Simulation summary

Calculations on Cu3 Nb1 S2 Te2 (space group Cmm2, no. 35) with r2SCAN yield an electron effective mass along a of 0.65 m_e, an electron effective mass along the b axis of 1.4 m_e and an electron mass parallel to the c-axis of 1.8 m_e.

Calculations on C14H34N4O4 (space group P-1, no. 2) with r²SCAN+rVV10 yield an electron effective mass at 7° from the a axis of 1.2 m_e, a m_e* at 10° from [01−1] of 5.1 m_e and a m_e* at 22° from [1−1−1] of 11 m_e.

Calculations on Br6 Cd1 Mn2 (space group C2/m, no. 12) with r²SCAN+U+rVV10 yield a m_e* at 8° from the ab-plane normal of 0.37 m_e, an electron effective mass along the b axis of 0.39 m_e and an electron effective mass at 8° from the a axis of 0.55 m_e.

With r²SCAN+rVV10, we obtain for C16H13Br2ClN2O3 (space group P21) a conduction-band effective mass along the [101] axis of 3.5 m_e and an electron effective mass along the b axis of 48 m_e.

Calculations on FeSi2 (iron disilicide) (space group Cmce, no. 64) with r2SCAN yield an electron effective mass along the b axis of 2.6 m_e, an electron mass parallel to the c-axis of 3.6 m_e and an electron effective mass along a of 6.8 m_e.

With r2SCAN, we obtain for I1 Ni1 O6 Ra1 (space group P312, no. 149) an electron eff. mass (ab plane) of 2.5 m_e and an electron mass parallel to the c-axis of 5.8 m_e.

With r2SCAN, we obtain for ordered Hg0.5Cd0.5O (space group R-3m, no. 166) an electron eff. mass (ab plane) of 0.43 m_e and an electron mass parallel to the c-axis of 0.24 m_e.

With r2SCAN, we obtain for NaH2AsO4·H2O (space group P212121, no. 19) an electron effective mass along a of 0.51 m_e, an electron mass parallel to the c-axis of 0.52 m_e and an electron effective mass along the b axis of 0.56 m_e.

With r²SCAN+U, we obtain for F12 Fr2 Mo3 Na1 (space group R-3m, no. 166) an electron eff. mass (ab plane) of 0.55 m_e and an electron mass parallel to the c-axis of 0.74 m_e.

With r²SCAN+rVV10, we obtain for Bi2 Cs3 Se6 Tm1 (space group C2/m, no. 12) an electron effective mass at 2° from the a axis of 0.31 m_e, an electron effective mass along the b axis of 0.35 m_e and a m_e* at 2° from the ab-plane normal of 3.9 m_e.

With r²SCAN+rVV10, we obtain for C18H17NO4 (space group P21, no. 4) an electron effective mass along a of 3.4 m_e.

Calculations on O8 Se3 Sr2 (space group P-1, no. 2) with r2SCAN yield a m_e* at 7° from [101] of 1.1 m_e, a m_e* at 22° from [10−1] of 8.2 m_e and an electron effective mass at 9° from the b axis of 21 m_e.

With r²SCAN+rVV10, we obtain for C16H15NO3 (space group P-1, no. 2) a m_e* at 7° from [110] of 15 m_e and a m_e* at 8° from the ab-plane normal of 24 m_e.

With r2SCAN, we obtain for Ge1 H2 K1 (space group P1, no. 1) a m_e* at 15° from [011] of 0.24 m_e, a m_e* at 10° from [01−1] of 0.60 m_e and an electron eff. mass (16° off the (100) normal) of 1.4 m_e.

With r2SCAN, we obtain for Cr1 Li3 N3 Sr1 (space group R-3, no. 148) an electron eff. mass (ab plane) of 4.8 m_e and an electron mass parallel to the c-axis of 9.5 m_e.

Calculations on C6H6FeN3O2S (space group P-1, no. 2) with r²SCAN+rVV10 yield a m_e* at 2° from [1−10] of 21 m_e.

Calculations on C14H18Br2N2Pd (space group P-1) with r²SCAN+rVV10 yield a conduction-band effective mass along the [111] axis of 7.2 m_e and a m_e* at 14° from [1−1−1] of 15 m_e.

Calculations on Na2MoO2F4·H2O (space group P212121, no. 19) with r²SCAN+rVV10 yield an electron effective mass along a of 48 m_e.

Calculations on As2 H4 N1 O7 Sc1 (space group P21/c, no. 14) with r2SCAN yield an electron effective mass at 4° from the c axis of 0.57 m_e, an electron eff. mass (4° off the (100) normal) of 0.65 m_e and an electron effective mass along the b axis of 0.68 m_e.

With r²SCAN+rVV10, we obtain for Ag2 Br6 Cs2 Pd1 (space group C2/m, no. 12) an electron effective mass along the b axis of 1.7 m_e and a m_e* at 18° from the ab-plane normal of 28 m_e.

Calculations on C22H20CoN6O10 (space group P-1, no. 2) with r²SCAN+rVV10 yield a m_e* at 13° from [110] of 1.2 m_e and a m_e* at 3° from [1−10] of 2.6 m_e.

With r2SCAN, we obtain for Cu2 F8 Gd1 Li1 (space group I222, no. 23) an electron mass parallel to the c-axis of 4.3 m_e, an electron effective mass along the b axis of 8.1 m_e and an electron effective mass along a of 23 m_e.

Calculations on ordered Rb0.5Na0.5CuF4 (space group I-4, no. 82) with r2SCAN yield an electron eff. mass (ab plane) of 7.8 m_e.

With r²SCAN+rVV10, we obtain for C5H8O5Zn (space group P21/c) a m_e* at 28° from the ab-plane normal of 15 m_e, an electron effective mass along the b axis of 19 m_e and an electron effective mass at 28° from the a axis of 22 m_e.

With r2SCAN, we obtain for Hf(SO4)2 (hafnium sulfate) (space group Pnma, no. 62) an electron effective mass along the b axis of 0.62 m_e, an electron mass parallel to the c-axis of 4.0 m_e and an electron effective mass along a of 31 m_e.

Calculations on Br3 N1 Sm1 Y1 (space group C2/m, no. 12) with r²SCAN+rVV10 yield an electron effective mass along the b axis of 0.85 m_e, an electron effective mass at 12° from the a axis of 1.4 m_e and a m_e* at 12° from the ab-plane normal of 4.1 m_e.

Calculations on B1 F5 Tl1 (space group P-1, no. 2) with r2SCAN yield a m_e* at 3° from [01−1] of 1.3 m_e and an electron effective mass along a of 5.6 m_e.

With r²SCAN+rVV10, we obtain for Hg3(BO3)2 (space group R-3c) an electron eff. mass (ab plane) of 1.1 m_e and an electron mass parallel to the c-axis of 2.1 m_e.

With r²SCAN+rVV10, we obtain for C10H16N2O8 (space group P-1) an electron eff. mass (18° off the (100) normal) of 2.1 m_e and an electron effective mass at 17° from the b axis of 6.1 m_e.

Calculations on Cr1 Mn3 O8 (space group P63mc, no. 186) with r²SCAN+U yield an electron eff. mass (ab plane) of 8.7 m_e and an electron mass parallel to the c-axis of 2.8 m_e.

Calculations on ordered Rb0.5Li0.5F (space group C2/c, no. 15) with r2SCAN yield an electron effective mass along the b axis of 0.53 m_e, an electron eff. mass (5° off the (100) normal) of 0.56 m_e and an electron effective mass at 5° from the c axis of 0.59 m_e.

Calculations on Sc1 Se3 Y1 (space group R3c, no. 161) with r²SCAN+rVV10 yield an electron eff. mass (ab plane) of 1.5 m_e and an electron mass parallel to the c-axis of 2.5 m_e.